Simulation summary

## Li3Bi (Immm)
r²SCAN results
remark: doubtful
mean electron effective mass: 0.33 electron masses